DFT results

Calculations on a neutral Rh vacancy (site 3 of 3) in Ir2Rh3 (P-1) (30-atom cell, Rh-rich) with r²SCAN yield an energy of formation of 1.8 eV.

With HSE, we obtain for a neutral Nb self-interstitial in Nb2AuC (R-3m) (28-atom cell, from the pure elements) (remark: doubtful: it includes the strain energy of another functional's geometry) an energy of formation of 2.0 eV.